DFT results

ZrNiCuAl in No. 216 was studied in PET-OMat-S (machine-learned potential), where its shear modulus (Hill average) equals 43.15 GPa, its Young's modulus (Hill average) equals 117.2 GPa, its elastic constant C11 equals 180.8 GPa, its elastic constant C12 equals 117.1 GPa, its elastic constant C44 equals 52.82 GPa and its Poisson's ratio (Hill average) equals 0.359. Within PET-OMAD-S (machine-learned potential), Li3Hf2ZrSe6 in No. 162 is found to have a shear modulus (Hill average) of 35.33 GPa, a Young's modulus (Hill average) of 86.75 GPa, a highest zone-centre vibration of the computed cell of 318.9 cm⁻¹, an energy of mixing from LiZrSe2 and LiHfSe2 in the P-3m1 structure of -1.270 meV/atom, a Poisson's ratio (Hill average) of 0.228 and a longitudinal speed of sound in a polycrystal of 3.839 km/s. Sc7InN8 in No. 139 was studied in SevenNet-l3i5+D3(BJ) (machine-learned potential), where its shear modulus (Hill average) equals 134.5 GPa, its Young's modulus (Hill average) equals 332.1 GPa, its elastic constant C11 equals 390.9 GPa, its elastic constant C12 equals 116.7 GPa, its elastic constant C13 equals 118.1 GPa and its elastic constant C33 equals 389.2 GPa. Within GFN1-xTB (tight binding), SnGe4 in Imma is found to have a shear modulus (Hill average) of 27.10 GPa, a Young's modulus (Hill average) of 71.81 GPa, a Poisson's ratio (Hill average) of 0.325, a Vickers hardness (empirical estimate) of 4.092 GPa, a longitudinal speed of sound in a polycrystal of 4.449 km/s and a transverse speed of sound in a polycrystal of 2.266 km/s. K4ZnSb2 in No. 166 was studied in vdW-DF2, where its shear modulus (Hill average) equals 5.00 GPa, its Young's modulus (Hill average) equals 13.20 GPa, its elastic constant C11 equals 22.55 GPa, its elastic constant C12 equals 6.81 GPa and its elastic constant C13 equals 5.28 GPa. ZrNb4 in No. 166 was studied in PET-OMAD-S (machine-learned potential), where its shear modulus (Hill average) equals 12.23 GPa, its Young's modulus (Hill average) equals 35.57 GPa, its elastic constant C11 equals 144.9 GPa, its elastic constant C12 equals 123.1 GPa, its elastic constant C13 equals 120.4 GPa and its elastic constant C33 equals 140.1 GPa. Within SevenNet-0 (machine-learned potential), SrGaB2S3O3 in No. 1 (remark: doubtful: it relaxed to a cell whose proportions differ from the given one's by over 8%) is found to have a shear modulus (Hill average) of 22.71 GPa, a Young's modulus (Hill average) of 59.82 GPa, a highest zone-centre vibration of the computed cell of 1311 cm⁻¹, an energy of mixing from SrGaB2O6 and SrGaB2S6 in the R-3 structure of -31.93 meV/atom, a Poisson's ratio (Hill average) of 0.317 and a longitudinal speed of sound in a polycrystal of 5.021 km/s. Within DFT-PBEsol, AgIn3P2Se2 in No. 115 is found to have a shear modulus (Hill average) of 20.84 GPa, a Young's modulus (Hill average) of 56.00 GPa, an elastic constant C11 of 94.51 GPa, an elastic constant C12 of 33.82 GPa, an elastic constant C13 of 50.27 GPa and an elastic constant C33 of 78.80 GPa. Within PET-OMat-S (machine-learned potential), HgSnN2 in I-42d is found to have a shear modulus (Hill average) of 43.51 GPa, a Young's modulus (Hill average) of 115.0 GPa, an elastic constant C11 of 142.3 GPa, an elastic constant C12 of 88.98 GPa, an elastic constant C13 of 91.63 GPa and an elastic constant C33 of 139.3 GPa. Within PET-MAD-S 1.6 (machine-learned potential), Na5LiTePo2 in No. 44 is found to have a shear modulus (Hill average) of 10.32 GPa, a Young's modulus (Hill average) of 26.09 GPa, a highest zone-centre vibration of the computed cell of 237.2 cm⁻¹, an energy of mixing from Na6TePo2 and Li6TePo2 in the Immm structure of 14.76 meV/atom, a Poisson's ratio (Hill average) of 0.264 and a longitudinal speed of sound in a polycrystal of 2.891 km/s. Ti6PtIn in Pm-3 was studied in PET-MAD-S 1.6 (machine-learned potential), where its shear modulus (Hill average) equals 52.52 GPa, its Young's modulus (Hill average) equals 138.3 GPa, its elastic constant C11 equals 215.0 GPa, its elastic constant C12 equals 81.20 GPa, its elastic constant C44 equals 44.65 GPa and its Poisson's ratio (Hill average) equals 0.317. Within DFT-PBEsol, Li2PbF6 in No. 162 is found to have a shear modulus (Hill average) of 32.38 GPa, a Young's modulus (Hill average) of 81.54 GPa, an elastic constant C11 of 90.26 GPa, an elastic constant C12 of 30.95 GPa and an elastic constant C13 of 42.30 GPa. Within Stillinger-Weber (force field), Hg3Se2Te in No. 156 is found to have a shear modulus (Hill average) of 16.51 GPa, a Young's modulus (Hill average) of 44.37 GPa, an elastic constant C11 of 70.58 GPa, an elastic constant C12 of 36.43 GPa, an elastic constant C13 of 34.39 GPa and an elastic constant C33 of 75.52 GPa. Within MACE-MPA-0 (machine-learned potential), Sc4S in No. 166 is found to have a shear modulus (Hill average) of 26.40 GPa, a Young's modulus (Hill average) of 68.79 GPa, an elastic constant C11 of 105.3 GPa, an elastic constant C12 of 35.29 GPa, an elastic constant C13 of 30.80 GPa and an elastic constant C33 of 118.5 GPa. Within SevenNet-l3i5 (machine-learned potential), BaSr2CaS4 in No. 65 is found to have a shear modulus (Hill average) of 25.97 GPa, a Young's modulus (Hill average) of 66.03 GPa, a highest zone-centre vibration of the computed cell of 245.4 cm⁻¹, an energy of mixing from Sr3CaS4 and Ba3CaS4 in the Cmmm structure of -2.966 meV/atom, a Poisson's ratio (Hill average) of 0.271 and a longitudinal speed of sound in a polycrystal of 4.825 km/s. Na2CaMgAs2 in P-4m2 was studied in DFT-PBEsol, where its shear modulus (Hill average) equals 12.67 GPa, its Young's modulus (Hill average) equals 33.23 GPa, its elastic constant C11 equals 57.97 GPa, its elastic constant C12 equals 7.62 GPa and its elastic constant C13 equals 19.12 GPa. Within HISS, Rb5NaS2Te in No. 123 is found to have a shear modulus (Hill average) of 4.70 GPa, a Young's modulus (Hill average) of 12.61 GPa, an elastic constant C11 of 25.80 GPa, an elastic constant C12 of 3.15 GPa, an elastic constant C13 of 8.03 GPa and an elastic constant C33 of 30.11 GPa. Within PET-OMat-S (machine-learned potential), MgCuAl in No. 189 is found to have a shear modulus (Hill average) of 31.29 GPa, a Young's modulus (Hill average) of 82.54 GPa, an elastic constant C11 of 113.1 GPa, an elastic constant C12 of 60.01 GPa, an elastic constant C13 of 56.92 GPa and an elastic constant C33 of 110.7 GPa. SrSnSe2 in No. 166 was studied in PET-OMat-S (machine-learned potential), where its shear modulus (Hill average) equals 25.50 GPa, its Young's modulus (Hill average) equals 64.06 GPa, its elastic constant C11 equals 74.00 GPa, its elastic constant C12 equals 22.91 GPa, its elastic constant C13 equals 32.88 GPa and its elastic constant C33 equals 69.16 GPa. AgAl in No. 51 was studied in PET-OMAD-S (machine-learned potential), where its shear modulus (Hill average) equals 26.16 GPa, its Young's modulus (Hill average) equals 72.19 GPa, its Poisson's ratio (Hill average) equals 0.380, its longitudinal speed of sound in a polycrystal equals 4.413 km/s, its transverse speed of sound in a polycrystal equals 1.941 km/s and its elastic Debye temperature equals 258.2 K. Within DFT-PBEsol, SrCaHgF6 in No. 44 is found to have a shear modulus (Hill average) of 27.88 GPa, a Young's modulus (Hill average) of 75.44 GPa, a highest zone-centre vibration of the computed cell of 354.1 cm⁻¹, an energy of mixing from Ca2HgF6 and Sr2HgF6 in the Immm structure of 4.810 meV/atom, a Poisson's ratio (Hill average) of 0.353 and a longitudinal speed of sound in a polycrystal of 4.663 km/s. TaV2SiC4 in No. 156 was studied in PET-OMAD-S (machine-learned potential), where its shear modulus (Hill average) equals 75.76 GPa, its Young's modulus (Hill average) equals 202.6 GPa, its elastic constant C11 equals 333.1 GPa, its elastic constant C12 equals 150.0 GPa, its elastic constant C13 equals 139.2 GPa and its elastic constant C33 equals 338.8 GPa. SrCaCl4 in P4/mmm (1 + 1 superlattice) was studied in PET-MAD-S 1.6 (machine-learned potential), where its shear modulus (Hill average) equals 13.33 GPa, its Young's modulus (Hill average) equals 36.17 GPa, its Poisson's ratio (Hill average) equals 0.357, its longitudinal speed of sound in a polycrystal equals 4.633 km/s, its transverse speed of sound in a polycrystal equals 2.186 km/s and its elastic Debye temperature equals 244.9 K. CaAu5Zn in No. 119 was studied in PET-OMat-S (machine-learned potential), where its shear modulus (Hill average) equals 17.28 GPa, its Young's modulus (Hill average) equals 49.01 GPa, its elastic constant C11 equals 114.0 GPa, its elastic constant C12 equals 101.9 GPa, its elastic constant C13 equals 75.42 GPa and its elastic constant C33 equals 166.3 GPa. Ga3Al4P3As4 in No. 160 was studied in PET-OMAD-S (machine-learned potential), where its shear modulus (Hill average) equals 38.51 GPa, its Young's modulus (Hill average) equals 98.13 GPa, its elastic constant C11 equals 132.7 GPa, its elastic constant C12 equals 47.55 GPa, its elastic constant C13 equals 37.65 GPa and its elastic constant C33 equals 140.4 GPa. Within EAM (force field), Zr4TaAl in No. 38 is found to have a shear modulus (Hill average) of 21.97 GPa, a Young's modulus (Hill average) of 60.93 GPa, a highest zone-centre vibration of the computed cell of 219.5 cm⁻¹, a Poisson's ratio (Hill average) of 0.387, a longitudinal speed of sound in a polycrystal of 4.047 km/s and a transverse speed of sound in a polycrystal of 1.740 km/s. TaSiC2 in No. 31 was studied in MACE-MPA-0 (machine-learned potential), where its shear modulus (Hill average) equals 59.93 GPa, its Young's modulus (Hill average) equals 158.1 GPa, its Poisson's ratio (Hill average) equals 0.319, its longitudinal speed of sound in a polycrystal equals 5.330 km/s, its transverse speed of sound in a polycrystal equals 2.748 km/s and its elastic Debye temperature equals 398.0 K. Within SevenNet-0 (machine-learned potential), K3Na3H4F2 in Cm is found to have a shear modulus (Hill average) of 11.29 GPa, a Young's modulus (Hill average) of 27.73 GPa, a highest zone-centre vibration of the computed cell of 769.5 cm⁻¹, an energy of mixing from K3H2F and Na3H2F in the P-3m1 structure of 45.05 meV/atom, a Poisson's ratio (Hill average) of 0.228 and a longitudinal speed of sound in a polycrystal of 4.282 km/s. Within GAM, Ga2SnTe in No. 122 is found to have a shear modulus (Hill average) of 19.03 GPa, a Young's modulus (Hill average) of 46.67 GPa, an elastic constant C11 of 46.59 GPa, an elastic constant C12 of 20.18 GPa, an elastic constant C13 of 18.57 GPa and an elastic constant C33 of 48.17 GPa. Within DFT-PBEsol, Pb4Se3S in No. 221 is found to have a shear modulus (Hill average) of 30.00 GPa, a Young's modulus (Hill average) of 76.16 GPa, a highest zone-centre vibration of the computed cell of 97.58 cm⁻¹, an energy of mixing from PbSe and PbS in the Fm-3m structure of 9.492 meV/atom, a Poisson's ratio (Hill average) of 0.269 and a longitudinal speed of sound in a polycrystal of 3.407 km/s. GaAl6BN8 in F-43m was studied in DFT-PBEsol, where its shear modulus (Hill average) equals 123.8 GPa, its Young's modulus (Hill average) equals 310.6 GPa, its elastic constant C11 equals 308.4 GPa, its elastic constant C12 equals 162.7 GPa and its elastic constant C44 equals 176.5 GPa. Within MACE-MPA-0 (machine-learned potential), Mg4LaCd in P4/mmm is found to have a shear modulus (Hill average) of 14.70 GPa, a Young's modulus (Hill average) of 38.86 GPa, an elastic constant C11 of 39.57 GPa, an elastic constant C12 of 31.82 GPa, an elastic constant C13 of 34.31 GPa and an elastic constant C33 of 54.84 GPa.